compound  space group  system  functional  remark  result
ZnAgTi2  I4/mmm  -  HSE06  -  lowest optical phonon at the zone centre (negative if imaginary) 145.5 cm⁻¹
RuMo2Ti2  I4/mmm  -  r2SCAN  doubtful  Drude plasma energy (along c) 3.416 eV; resistivity times mean free path, ρλ (along c) 25.58 10⁻¹⁶ Ω m²
ScTiIr2  Cmmm  -  MACE-MPA-0 (machine-learned potential)  doubtful: it relaxed to a cell whose proportions differ from the given one's by over 8%; without LO-TO splitting  highest zone-center phonon 266 cm-1
ZnRu3  P-6m2  under biaxial strain of +2% in the (10-10) plane, other dimensions fixed  r2SCAN  -  mean distance to the nearest neighbour 2.641 Å; shortest distance from Zn to its first shell of neighbours 2.727 Å; longest distance from Zn to its first shell of neighbours 2.768 Å